Simulation summary

- Hf-Ti-Cu-Sn compound HfTiCu₂Sn₄ (space group P4mm): r²SCAN interband part of Im ε(ω) at a photon energy of 0.5 eV 50, interband part of Im ε(ω) at a photon energy of 0.75 eV 35, interband part of Im ε(ω) at a photon energy of 1 eV 24, interband part of Im ε(ω) at a photon energy of 1.25 eV 30, interband part of Im ε(ω) at a photon energy of 1.5 eV 31, interband part of Im ε(ω) at a photon energy of 2 eV 26
- La-Rh-Cu-Ga compound LaRhCuGa₂ (space group P4/nmm): r²SCAN interband part of Im ε(ω) at a photon energy of 0.5 eV 86, interband part of Im ε(ω) at a photon energy of 0.75 eV 45, interband part of Im ε(ω) at a photon energy of 1 eV 36, interband part of Im ε(ω) at a photon energy of 1.25 eV 29, interband part of Im ε(ω) at a photon energy of 1.5 eV 26, interband part of Im ε(ω) at a photon energy of 2 eV 20
- La-Zn compound La₇Zn₃ (space group C2/m): r²SCAN interband part of Im ε(ω) at a photon energy of 3 eV 7.6, interband part of Im ε(ω) at a photon energy of 5 eV 5.4
- Pd-Pt-Cu compound Pd₂Pt₅Cu₂ (space group C2/m): r²SCAN interband part of Im ε(ω) at a photon energy of 3 eV 11, interband part of Im ε(ω) at a photon energy of 5 eV 4.7
- yttrium sulfide (Y₈S₇) (space group Fm-3m): r²SCAN interband part of Im ε(ω) at a photon energy of 0.5 eV 95, interband part of Im ε(ω) at a photon energy of 0.75 eV 55, interband part of Im ε(ω) at a photon energy of 1 eV 32, interband part of Im ε(ω) at a photon energy of 1.25 eV 20, interband part of Im ε(ω) at a photon energy of 1.5 eV 12, interband part of Im ε(ω) at a photon energy of 2 eV 6.0
- Ti-Rh-Zn compound TiRh₄Zn₃ (space group P4/mmm): r²SCAN interband part of Im ε(ω) at a photon energy of 0.5 eV 29, interband part of Im ε(ω) at a photon energy of 0.75 eV 38, interband part of Im ε(ω) at a photon energy of 1 eV 25, interband part of Im ε(ω) at a photon energy of 1.25 eV 23, interband part of Im ε(ω) at a photon energy of 1.5 eV 22, interband part of Im ε(ω) at a photon energy of 2 eV 24
- Sr-Mg-Zn compound Sr₂Mg₂Zn (space group C2/c): r²SCAN interband part of Im ε(ω) at a photon energy of 0.5 eV 75, interband part of Im ε(ω) at a photon energy of 0.75 eV 50, interband part of Im ε(ω) at a photon energy of 1 eV 38, interband part of Im ε(ω) at a photon energy of 1.25 eV 24, interband part of Im ε(ω) at a photon energy of 1.5 eV 16, interband part of Im ε(ω) at a photon energy of 2 eV 11
- In-Sn compound InSn₅ (space group P-1): r²SCAN interband part of Im ε(ω) at a photon energy of 0.5 eV 87, interband part of Im ε(ω) at a photon energy of 0.75 eV 32, interband part of Im ε(ω) at a photon energy of 1 eV 26, interband part of Im ε(ω) at a photon energy of 1.25 eV 34, interband part of Im ε(ω) at a photon energy of 1.5 eV 49, interband part of Im ε(ω) at a photon energy of 2 eV 31